Computed values

vdW-DF-cx run on trigonal TaW₂SnSe₃S₅ (P3m1, No. 156) (remark: doubtful: the result may owe much to the strain of another method's geometry) finished: density of states within about 0.4 eV of the Fermi energy = 0.323 states/eV per atom
PBEsol run on monoclinic ordered NiGe₀.₅Si₀.₅ (P2₁/m, No. 11), (001) biaxial strain, ε = +2% finished: density of states within about 0.4 eV of the Fermi energy = 0.279 states/eV per atom, strain energy = 7.982 meV per atom, ⟨σ_∥⟩ (tension positive) = 4.845 GPa
revPBE+D3(BJ) run on hexagonal AlB₂As₃ (P6̄m2, No. 187), under 0.5 GPa finished: density of states within about 0.4 eV of the Fermi energy = 0.260 states/eV per atom
PBEsol run on WSn3O8 (Pmmm), +1% biaxial strain in the (100) plane, other dimensions held finished: density of states within about 0.4 eV of the Fermi energy = 0.303 states/eV per atom, strain energy = 2.044 meV per atom, ⟨σ_∥⟩ (tension positive) = 3.127 GPa